First-principles data

* Ge vacancy near the SiO2/strained Si0.5Ge0.5(001) interface (in-plane lattice parameter of Si), 4.9 Å into Si0.5Ge0.5 from interface 2, local environment 2 Ge + 2 Si: HSE (remark: one site in one model; not converged with the cell's size; this method missed its lab check) vertical level above valence band of Si0.5Ge0.5 (charge 0 to -1) 0.33 eV, relaxation energy after the vertical transition (charge 0 to -1) 0.16 eV, vertical level above valence band of Si0.5Ge0.5 (charge -1 to 0) 0.01 eV, relaxation energy after the vertical transition (charge -1 to 0) 0.16 eV, mass-weighted displacement ΔQ between the charge states (0/-1) 2.5 amu^½ Å